SiGe (F-43m) with S on 3.12% of the Si sites (7.3×10²⁰ cm⁻³) (ordered alloy, periodic array of neutral dopants, at the undoped r2SCAN lattice, site symmetry -43m, no spin-orbit coupling) was studied in r²SCAN (remark: not checked against measurements; another form is close in energy, and other methods may prefer it; its carriers are neither clearly free nor bound), where its computed centre of gravity of the impurity band in the band gap above the top of the valence band equals 0.70 eV, its computed lower edge of the in-gap impurity band relative to the VBM equals 0.21 eV, its computed upper limit of the impurity-induced band of gap states above the valence band maximum (VBM) equals 0.88 eV, its in-gap impurity band filling equals 94 %, its proportion of the impurity-induced gap states residing on sulfur equals 13 % and its percentage of the dopant-induced band in the gap residing on the atoms next to sulfur equals 42 %.